Computed values

formula  space group  system  experiment  method  compression modulus [GPa]
AlGa2N3  #156  -  -  DFT-r2SCAN  202
half-Heusler NbRuSb  F-43m  -  -  LDA+SOC  194
CoSi2  I4/mmm  -  CoSi2 (Fm-3m): bulk modulus 158 GPa (298 K, 660 Å film on Si(100), from fitted C11 and C12, Brillouin scattering)  PET-OMat-S (machine-learned potential)  167
rock-salt LaO  Fm-3m  -  -  DFT-PBEsol  141
Hg3SSeTe  Imm2  -  -  Stillinger-Weber (force field)  51
Ag2AlGaSe4  #82  -  -  PBEsol+D3(BJ)  67
L12 NbCo3  #221  at 7.5 GPa  -  PET-OMAD-S (machine-learned potential)  284
fcc Pt  -  -  bulk modulus 278.3 GPa (298 K, isothermal)  LAK  208
LaBiSc2O6  #164  -  -  MACE-MPA-0 (machine-learned potential)  132
rock-salt HfN  #225  -  bulk modulus 306 GPa (rock salt, from single-crystal elastic constants)  DFT-PBEsol  292
Y2ScInN4  #47  -  -  DFT-PBE  162
Zn2GeSiN4  Pc  -  -  PET-MAD-S 1.6 (machine-learned potential)  190
Ru5Pt  #187  -  -  MACE-MPA-0 (machine-learned potential)  323
CuFeZr2O6  #146  -  -  rigid-ion Morse (force field)  150
CdGa2S4  #227  -  -  DFT-PBEsol  82
ordered GeS0.5Se0.5  #31  -  -  rev-vdW-DF2  29